Calculated properties

We ran PET-MAD-S 1.6 (machine-learned potential) on monoclinic Sc<sub>6</sub>Te<sub>2</sub>Se (C2/m, monoclinic) and found that its average volume per atom is 23 Å³ per atom.

When ZnCdSi2As4 (I-4) is calculated with r2SCAN meta-GGA, the average volume per atom is 23 Å³ per atom.

We ran DFT (PBEsol) on hexagonal Sb<sub>2</sub>Si<sub>3</sub>S<sub>9</sub> (P6<sub>3</sub>/m, hexagonal) and found that its average volume per atom is 25 Å³ per atom.

We ran MACE-MPA-0 (machine-learned potential) on Ni4Au3In3 (P2/m) and found that its average volume per atom is 17 Å³ per atom.

We ran DFT (PBEsol) on monoclinic BeZnS<sub>2</sub> (Cm, monoclinic) and found that its average volume per atom is 17 Å³ per atom.

We ran PET-OMat-S (machine-learned potential) on tetragonal Nb<sub>2</sub>Co (I4/mcm, tetragonal) and found that its average volume per atom is 16 Å³ per atom.

We ran HSE06 hybrid DFT on orthorhombic Pb<sub>2</sub>TiSnO<sub>6</sub> (Pmm2, orthorhombic) and found that its average volume per atom is 13 Å³ per atom.

When CoNi2Ir (P4/mmm) is calculated with r2SCAN meta-GGA, the average volume per atom is 12 Å³ per atom.

We ran DFT (PBEsol) on monoclinic La<sub>8</sub>P<sub>4</sub>Se<sub>2</sub>S (C2/m, monoclinic) and found that its average volume per atom is 28 Å³ per atom.

We ran DFT (PBEsol) on monoclinic CuNiZn<sub>2</sub>Ge (P2/m, monoclinic) and found that its average volume per atom is 14 Å³ per atom.

We ran PET-OMat-S (machine-learned potential) on SrCa3Ge2 (Pmc21) and found that its average volume per atom is 30 Å³ per atom.

When monoclinic ordered Ge<sub>0.75</sub>Si<sub>0.25</sub> (P2<sub>1</sub>/m, monoclinic) is calculated with HSE06 hybrid DFT, the average volume per atom is 22 Å³ per atom.

When monoclinic Sn<sub>2</sub>As<sub>2</sub>STe<sub>4</sub> (C2/m, monoclinic) is calculated with rev-vdW-DF2, the average volume per atom is 28 Å³ per atom.

We ran PET-OMat-S (machine-learned potential) on orthorhombic Ta<sub>5</sub>Tl<sub>3</sub> (Cmmm, orthorhombic) and found that its average volume per atom is 20 Å³ per atom.

When Mo2As3 (P-6m2) is calculated with r2SCAN meta-GGA, the average volume per atom is 18 Å³ per atom.

We ran TPSS on hexagonal Sc<sub>3</sub>Ti<sub>3</sub>FeBi<sub>2</sub> (P-62m, hexagonal) and found that its average volume per atom is 21 Å³ per atom.